Calculated properties

DFT-r2SCAN predicts that interstitial oxygen in low-density amorphous InGaZnO4 (5.53 g/cm³) (at a site where it rests at charge 0 as a peroxide ion, with O bonded to Zn at 2.00 Å, In at 2.16 Å, and O bonded to Zn at 2.06 Å, Zn at 2.11 Å, In at 2.28 Å) (remark: a learned potential made the glass; not checked against measurements, and a related check on crystals missed; a single hole may be bound too weakly; one site in one model; includes a lasting rearrangement of the glass) has a (-/2-) charge transition level below the CBM of 1.05 eV and a (-/2-) charge transition level above the VBM of 0.34 eV.

transition-state theory on r2SCAN+rVV10 with PBEsol's prefactor predicts that a lone Rh adatom on stepped Hf(0001) at the B step (triangular microfacet) (remark: this method missed its lab check on barriers; the slab's magnetism may be an artefact) has a Γ_edge per path for hops along the step foot at 25 °C of 5.1e+09 s⁻¹, a Γ_edge per path for hops along the step foot at 100 °C of 1.7e+10 s⁻¹ and a Γ_edge per path for hops along the step foot at 250 °C of 6.3e+10 s⁻¹.

r2SCAN-D4/SMD//B3LYP-D4 predicts that the HF2⁻-induced splitting of the Si–Si linkage in Si(SiH3)2F-SiH3 (a molecular model of silicon) in water with NH4⁺ present (3 further explicit waters, etchant at 1 mol/L, its parts already together, associative path) (remark: this method missed its lab check; the change with temperature is unreliable) has a log10 of the Eyring rate constant per bond (s⁻¹) at 80 °C and 1 M preassociated etchant of -0.9.

HSE06-D3(BJ)//r2SCAN+rVV10 with a CCSD(T) cluster correction predicts that the reaction N-Ti(NH2)2(NMe2)* + NH3 → N-Ti(NH2)3* + HNMe2 (co-reactant's ligand exchange; following N-H* + Ti(NMe2)4 → N-Ti(NMe2)3* + HNMe2 and then N-Ti(NMe2)3* + NH3 → N-Ti(NH2)(NMe2)2* + HNMe2 and then N-Ti(NH2)(NMe2)2* + NH3 → N-Ti(NH2)2(NMe2)* + HNMe2; the grafted Ti is bonded to one NH of the surface) on β-Si3N4(0001) with 6.0 NH2 and 6.0 NH per nm² (1.50 nm² cell) (remark: r2SCAN+rVV10 missed its lab check on barriers) has a ΔE‡ relative to the adsorbed reactants of 1.10 eV, a saddle-point energy relative to the reactant asymptote of 0.55 eV, an E(TS) − E(adsorbed products) of 0.47 eV and an overall Ea (max. rise from any state to a later state, incl. desorption) of 1.10 eV.